r2SCAN+U run on Ca10NiCr9O38(O2) [C2] finished: atomic volume = 14 Å3/atom
r2SCAN, with faces that a learned potential relaxed and DFT didn't run on Na8HfSi6O18 [R-3m] finished: formation energy of a 5 nm nanoparticle from MLIP-relaxed slabs (no DFT relaxation) = -2.641 eV per atom
r2SCAN run on SrUO4 (strontium uranate) [Cmmm] finished: atomic volume = 16 Å3/atom
r2SCAN+rVV10 run on NaTaN2 [R-3m], (10-14) surface finished: surface energy per unit area = 1.1 J/m^2
r2SCAN+rVV10 run on YO(O2) [C2/m], (001) slab finished: surface energy per unit area = 0.1 J/m^2
r2SCAN run on Hg5Zn3S8 [I-4m2] finished: magnetic moment = 0.0 μB/atom
r2SCAN+rVV10 run on Y2GaTe [Cmcm] finished: magnetic moment = 0.0 μB/atom
r2SCAN run on NaGaTe2 [I-42d] finished: ε∞ (r2SCAN) = 6.05
HSE06 run on ZnBeGeSiN4 [Pmn21] finished: calculated electronic band gap = 4.7 eV
r2SCAN run on Cd3Si2I6F8 [P-3] finished: atomic volume = 29 Å3/atom
r2SCAN+rVV10 run on HfSnSe4 [P2/m] finished: atomic volume = 26 Å3/atom
the study of a defect (r2SCAN, against HSE06's band edges) run on pyrite-type zinc disulfide, H interstitial finished: mid-gap defect formation energy in the most favourable chemical-potential limit = 1.17 eV
r2SCAN+rVV10 run on PdRuTe4 (100) surface [P21/c] finished: surface energy per unit area = 0.6 J/m^2
r2SCAN+rVV10 run on InCrNbO7 [P-3] finished: formation enthalpy = -2.2 eV per atom
r2SCAN+rVV10 run on Li2Si4O9 (lithium tetrasilicate) [Pbcn] finished: formation enthalpy = -2.9 eV per atom
r2SCAN run on Ti3Mo3Hg [P4/nmm] finished: atomic volume = 17 Å3/atom